Computed values

[HSE06 on r²SCAN geometries] amorphous-phase InGaZnO4, O atom (neighbours Zn at 1.93 Å (which has 4 O), In at 2.07 Å (5 O), In at 2.11 Å (4 O); 3.02 Å from the defect) at an O vacancy (charge +1; the missing O was bonded to 2 In and 2 Zn; nearest metals In at 2.1 Å, Zn at 2.4 Å, In at 2.4 Å, Zn at 2.8 Å and Zn at 3.8 Å) (remark: not checked against measurements; a learned potential made the glass; it may ionize in a larger cell; this form is never the stable one in HSE06): isotropic ¹⁷O hyperfine constant a_iso = -81.6 MHz, principal value of A(¹⁷O) with the smallest magnitude = -72.3 MHz, ¹⁷O hyperfine coupling A_yy (intermediate-magnitude principal value) = -72.7 MHz, ¹⁷O hyperfine principal value (largest in magnitude) = -99.7 MHz